Calculated properties

| formula | symmetry | functional | result |
|---|---|---|---|
| Ba5 Br12 Na2 | C2/m, No. 12 | r2SCAN+rVV10 | energy above hull 80 meV/atom; cohesive energy 3.96 eV/atom; density 3.98 g/cm³ |
| F9 Na2 Np1 Rb3 | P-3m1, No. 164 | r2SCAN+U | energy above hull 52 meV/atom; density 4.39 g/cm³ |